Calculated properties

| Formula | Symmetry | System | Theory | Film's refractive index n at 365 nm | Film's extinction coefficient k at 365 nm |
|---|---|---|---|---|---|
| tetragonal TaW3Cu | P4/nmm, #129 | gap: HSE06, wavelength: 365, period: 100, width: 30, height: 150 | r²SCAN, with independent particles | 3.20 | 3.04 |
| tetragonal Li2MgCdBi2 | P-4m2, #115 | gap: G0W0, wavelength: 365, period: 100, width: 30, height: 150 | r²SCAN+rVV10 with the gap of G0W0@r²SCAN, with independent particles | 4.13 | 2.27 |